orthorhombic CoPbH<sub>3</sub> (space group Cmcm) / rev-vdW-DF2 / volume: 11.3 Å³ per atom
α-B<sub>6</sub>O, -0.8% uniaxial strain along [1-100] / PBEsol / mean electron mass: 0.33 electron masses
tetragonal TiNi<sub>2</sub>AuZn<sub>2</sub> (space group P4mm), -2.4% biaxial strain in the (100) plane, other dimensions held / optB86b-vdW / density of states within about 0.2 eV of the Fermi level: 0.709 states/eV per atom
cubic BaSrZrSnO<sub>6</sub> (space group F-43m), +2% biaxial strain in the (001) plane, other dimensions held / LDA / energy relative to the unstrained cell: 13.09 meV/atom / mean in-plane stress, positive in tension: 7.574 GPa
TiTaNb5Ru7 (space group Amm2) / PBE / lowest optical phonon at the zone centre (negative if imaginary): -98.58 cm⁻¹
tetragonal VMoO<sub>5</sub> (space group I4mm) / LDA (remark: doubtful: it includes the strain energy of another functional's geometry) / energy of formation: -2.29 eV per atom
monoclinic SnSi<sub>2</sub>Ge<sub>3</sub> (space group Cm), Cm order / GFN1-xTB (tight binding) / volume: 24.5 Å³ per atom
monoclinic In<sub>7</sub>P<sub>5</sub>As<sub>2</sub> (space group C2), C2 order with 52% unlike pairs / GFN1-xTB (tight binding) / energy relative to the C2 order with 48% unlike pairs: -1.695 meV/atom
cubic Ni<sub>2</sub>AuSn (space group Fm-3m) / MACE-MPA-0 (machine-learned potential) / bulk modulus: 157 GPa
GeSe, 2D slab / GLLB-SC / calculated band gap: 1.54 eV
LiBiBr<sub>4</sub>, 2D slab, +1% biaxial strain in its plane / LDA / mean electron mass: 0.39 electron masses
LaYNi2O6 (space group P4/mmm) / LDA / calculated band gap: 0.00 eV